First-principles data

crystal & symmetry & functional & result \\
\hline
ScCuGa$_2$ & Cmcm, #63 & DFT-r2SCAN & mean Bader atomic volume of scandium 12.0 Å^3; mean Bader atomic volume of copper 16.6 Å^3; mean Bader atomic volume of gallium 18.5 Å^3 \\
LiMo$_2$SbO$_8$ & C2/c, #15 & DFT-r2SCAN & mean Bader atomic volume of lithium 3.1 Å^3; mean Bader atomic volume of molybdenum 9.0 Å^3; mean Bader atomic volume of antimony 18.3 Å^3; mean Bader atomic volume of oxygen 13.4 Å^3 \\
LiSrTeI & R-3m, #166 & r²SCAN+rVV10 & mean Bader atomic volume of lithium 4.1 Å^3; mean Bader atomic volume of strontium 20.3 Å^3; mean Bader atomic volume of tellurium 57.6 Å^3; mean Bader atomic volume of iodine 55.5 Å^3 \\
Pt$_4$AuZn$_5$ & P4/mmm, #123 & DFT-r2SCAN & mean Bader atomic volume of platinum 18.3 Å^3; mean Bader atomic volume of gold 19.5 Å^3; mean Bader atomic volume of zinc 10.4 Å^3 \\
CaB$_2$S$_4$ & R-3, #148 & DFT-r2SCAN & mean Bader atomic volume of calcium 15.4 Å^3; mean Bader atomic volume of boron 4.2 Å^3; mean Bader atomic volume of sulfur 30.4 Å^3 \\
Li$_4$Er$_3$TmS$_8$ & R-3m, #166 & DFT-r2SCAN & mean Bader atomic volume of lithium 3.9 Å^3; mean Bader atomic volume of erbium 14.4 Å^3; mean Bader atomic volume of thulium 14.0 Å^3; mean Bader atomic volume of sulfur 30.6 Å^3 \\
C$_{30}$H$_{39}$N$_3$O$_7$ & P1, #1 & r²SCAN+rVV10 & mean Bader atomic volume of carbon 8.9 Å^3; mean Bader atomic volume of hydrogen 6.4 Å^3; mean Bader atomic volume of oxygen 16.1 Å^3; mean Bader atomic volume of nitrogen 11.8 Å^3 \\
SrLa5Ag6 & Cmmm & DFT-r2SCAN & mean Bader atomic volume of strontium 20.4 Å^3; mean Bader atomic volume of lanthanum 25.2 Å^3; mean Bader atomic volume of silver 31.6 Å^3 \\